Computed values

formula & functional & remark & result \\
\hline
gas-phase reaction MnCl(CO)5 → MnCl(CO)4 + CO & a collision-limit estimate on ωB97M-V//PBE0-D3(BJ) & not checked against measurements & log10 k∞ (s⁻¹), upper bound, 200 °C 6.9; log10 k∞ (s⁻¹), upper bound, 300 °C 8.9; log10 k∞ (s⁻¹), upper bound, 400 °C 10.3 \\
chlorine transfer from adsorbed SiCl3OC(CH3)(CHC(CH3)(O)) to the Ru/Si-terminated (110) surface of CsCl-structured RuSi (forming SiCl2OC(CH3)(CHC(CH3)(O))* + Cl*) & harmonic transition-state theory on rev-vdW-DF2 & this method missed its lab check on barriers & log10 kb (s⁻¹ per site, unit coverages) at 300 °C -2.9; reactive sticking coefficient at 300 °C (log10) -3.0 \\